Simulation summary

According to GGA-PBEsol, Ca2ZnNBi (space group P21/m, no. 11) has a bulk modulus of 51 GPa.
According to r²SCAN, the F_{i}^{0} defect in TaLi3SSe3 (space group R3m, no. 160) (32-atom host supercell, chemical potentials taken from the elemental phases) has a formation energy of -2.08 eV.
According to GGA-PBEsol, the (110) surface of LaCuIn2 (space group Cmcm) (8.3 Å film) has a theoretical band gap of 0.00 eV.
According to r²SCAN, Sc4Au3Ge (space group R-3m) has a volume of 19.3 Å³ per atom.
According to SCAN+rVV10, a NiRuTa2Si2(11-20) slab (space group R3m, no. 160) (thickness t = 8.1 Å) (remark: doubtful: the gap is so narrow that the bands may be crossed or inverted) has a theoretical band gap of 0.04 eV.
At the GGA-PBEsol level, Ni5Pd2Co2 (space group C2/m, no. 12) shows a bulk modulus of 221 GPa.
At the HISS level, a slab cut parallel to the (010) plane of RuCs4O4 (thickness t ≈ 13 Å (ordered-cell indices), S substitution at the outermost O sites) (remark: doubtful: the cells may differ in a second way, such as a distortion that only some of them made, so their differences needn't come from the stated change) shows a largest spin moment on one atom of 1.232 μB.
According to r²SCAN, AlGaSrSe4 (space group P4/nbm, no. 125) has a theoretical smallest direct gap of 2.597 eV.
At the HSE level, alpha-germanium(IV) nitride shows a lattice constant a of 8.209 Å and a lattice constant c of 5.935 Å. Measurements on Ge3N4 (P31c) find a = 8.202, c = 5.941 Å (α).
At the PET-OMAD-S (machine-learned potential) level, a neutral Ni vacancy (site 3 of 3) in NbNi7 (space group P-6m2) (24-atom cell, Nb-rich) shows a formation energy of 1.49 eV.
At the vdW-DF3-opt1 level, the S_{Sn}^{0} defect in a sheet of Sn2NbS6 (simulation box of 27 atoms) shows a density of states within about 0.4 eV of the Fermi level of 0.289 states/eV per atom.
According to HSE, Cd7BiSe8 (space group Cm) (close pair) (remark: doubtful: it includes the strain energy of another functional's geometry) has an interaction energy of the pair (negative for attraction) of -0.991 eV.